Formula	Space group	System	Functional	Remark	Result
Hf2Si	I4/mcm, No. 140	0.2 at.% excess Si	r2SCAN + dilute-defect thermodynamics	this method missed its lab check on diffusion in compounds	effective activation energy for Hf-vacancy-mediated diffusion in the basal plane at 300 °C (formation + migration) 5.08 eV
HfSi	Pnma, No. 62	0.2 at.% excess Hf	PBEsol + dilute-defect thermodynamics	the same calculation in r2SCAN missed its lab check on diffusion in compounds	apparent activation energy of b-axis diffusion at 300 °C, Hf vacancy mechanism, formation plus migration 7.78 eV; apparent activation energy of b-axis diffusion at 300 °C, Si vacancy mechanism, formation plus migration 1.18 eV; Arrhenius activation energy of Db for the Hf antisite-vacancy pair at 300 °C, including defect formation and migration 1.90 eV; effective activation energy for divacancy-mediated diffusion along the b axis at 300 °C (formation + migration) 5.76 eV; apparent activation energy for b-axis diffusion at 300 °C, Si interstitial mechanism, formation plus migration 8.27 eV